B3LYP-D4/C-PCM run on the first transition state in the aqueous cleavage of the Si-O bond of Si(OH)F2-OSiH3 (a cluster model of SiO2) by two HF, 3 further explicit waters, etchant at 1 mol/L, its parts already together, associative path; at this point: Si-F forms finished: length of the Si–O bond to the leaving group = 1.614 Å, magnitude of the unstable-mode frequency = 171 cm-1, Si···F distance for the bond being formed = 2.240 Å, angle of the bond being formed to the leaving-group bond = 83 degrees
B3LYP-D4/C-PCM run on second intermediate in the aqueous cleavage of the Si-O bond of SiF3-OSi(OH)2F (a cluster model of SiO2) by acid hydrolysis with H3O⁺, 3 further explicit waters, etchant at 1 mol/L, associative path; at this point: adduct finished: length of the Si–O bond to the leaving group = 1.657 Å
ωB97X-D3(BJ) run on TS for the gas-phase reaction of CH3CH2OH with SiF(OSiH3)3 to give HF and Si(OSiH3)3(OCH2CH3), singlet path; second reactant: a molecular model of a fluoride; surface modeled: silica finished: incipient Si–O bond distance = 1.77 Å, Si–O Mayer bond order (forming bond) = 0.81
B3LYP-D4/C-PCM run on intermediate in the aqueous cleavage of the Si-O bond of Si(CH3)3-OH (a cluster model of a low-k organosilicate) by F⁻, 3 further explicit waters, etchant at 1 mol/L, associative path; at this point: adduct finished: length of the Si–O bond to the leaving group = 1.868 Å, Si-F bond length (entering group) = 1.910 Å, angle subtended at the central atom by the added group and the leaving group = 176 degrees
B3LYP-D4/C-PCM run on third transition state in the aqueous cleavage of the Si-O bond of Si(OH)3-OAs(OH)2 (a cluster model of arsenic-doped oxide) by water (helped by H3PO4), 3 further explicit waters, etchant at 1 mol/L, associative path; at this point: Si-O breaks and 2 H transfers finished: length of the Si–O bond to the leaving group = 2.209 Å, magnitude of the unstable-mode frequency = 151 cm-1
B3LYP-D4/C-PCM run on second intermediate in the aqueous cleavage of the Si-O bond of Si(OH)3-OB(OH)3⁻ (a cluster model of borosilicate glass) by water, 3 further explicit waters, in pure water, associative path; at this point: adduct finished: length of the Si–O bond to the leaving group = 1.921 Å
B3LYP-D4/C-PCM run on third transition state in the aqueous cleavage of the Si-O bond of Si(OH)3-OHf(OH)3 (a cluster model of a silicate of Hf) by HF with H3O⁺, 3 further explicit waters, etchant at 1 mol/L, its parts already together, associative path; at this point: Si-O breaks finished: length of the Si–O bond to the leaving group = 2.343 Å, magnitude of the unstable-mode frequency = 105 cm-1
B3LYP-D4/C-PCM run on second TS of hydrolytic Si–O bond scission by H2O in aqueous Si(OSiH3)2(OCH3)-OSiH3 (a molecular model of SiO2), 3 further explicit waters, in pure water, associative path; at this point: H transfer finished: length of the Si–O bond to the leaving group = 1.749 Å, magnitude of the unstable-mode frequency = 454 cm-1
ωB97X-D3(BJ) run on the product complex of the gas-phase reaction Si(CH3)3(OCH3) + Si(OH)(NH2)3 → Si(CH3)3(OSi(NH2)3) + CH3OH, singlet; second reactant: a molecular model of a silanol on nitride; surface modeled: silicon nitride finished: Si–O distance (bond broken in the reaction) = 3.95 Å, Mayer bond order (MBO) of the Si–O bond cleaved during the reaction = 0.00, H–O distance (bond broken in the reaction) = 3.36 Å, Mayer bond order (MBO) of the H–O bond cleaved during the reaction = 0.00, d(Si–O) for the bond formed by the reaction = 1.65 Å, MBO of the Si–O bond that forms in the reaction = 1.08
B3LYP-D4/C-PCM run on third transition state in the aqueous cleavage of the Si-O bond of Si(OH)-O at a corner of the prism Si6O9, on the edge between its two triangles, whose other corners bear H (a cluster model of SiO2) by HF, 3 further explicit waters, etchant at 1 mol/L, associative path; at this point: Si-O breaks finished: length of the Si–O bond to the leaving group = 2.122 Å, magnitude of the unstable-mode frequency = 70 cm-1
B3LYP-D4/C-PCM run on the third transition state in the aqueous cleavage of the Si-O bond of SiF3-OSi(OSiH3)3 (a cluster model of SiO2) by OH⁻, 3 further explicit waters, etchant at 1 mol/L, associative path; at this point: Si-O breaks and 3 H transfers finished: length of the Si–O bond to the leaving group = 1.848 Å, magnitude of the unstable-mode frequency = 467 cm-1
B3LYP-D4/C-PCM run on second transition state in the aqueous cleavage of the Si-O bond of Si(OSiH3)(OH)2-OSiH3 (a cluster model of SiO2) by water (helped by F⁻), 3 further explicit waters, etchant at 1 mol/L, associative path; at this point: H transfer finished: length of the Si–O bond to the leaving group = 1.690 Å, magnitude of the unstable-mode frequency = 120 cm-1
B3LYP-D4/C-PCM run on intermediate in the aqueous cleavage of the Si-O bond of Si(OSiH3)2(CH3)-OSiH3 (a cluster model of a low-k organosilicate) by NH2O⁻, 3 further explicit waters, etchant at 1 mol/L, associative path; at this point: adduct finished: length of the Si–O bond to the leaving group = 1.689 Å
B3LYP-D4/C-PCM run on TS2 (Si–O hydrolysis assisted by H2SO4, SiO2 model cluster SiF3-OSi(OH)3, aqueous phase), 3 further explicit waters, etchant at 1 mol/L, its parts already together, associative path; at this point: 2 H transfers finished: length of the Si–O bond to the leaving group = 1.632 Å, magnitude of the unstable-mode frequency = 88 cm-1
B3LYP-D4/C-PCM run on transition state in the aqueous cleavage of the Si-O bond of Si(CH3)2(OH)-OSi(OH)3 (a cluster model of a low-k organosilicate) by F⁻, 3 further explicit waters, etchant at 1 mol/L, direct path with no adduct; at this point: Si-F forms and Si-O breaks finished: length of the Si–O bond to the leaving group = 1.860 Å, magnitude of the unstable-mode frequency = 80 cm-1, Si···F distance for the bond being formed = 1.763 Å, angle of the bond being formed to the leaving-group bond = 82 degrees
B3LYP-D4/C-PCM run on the third transition state in the aqueous cleavage of the Si-O bond of SiF3-OSi(NH2)3 (a cluster model of silicon oxynitride) by HF2⁻, 3 further explicit waters, etchant at 1 mol/L, associative path; at this point: 3 H transfers finished: length of the Si–O bond to the leaving group = 1.743 Å, magnitude of the unstable-mode frequency = 567 cm-1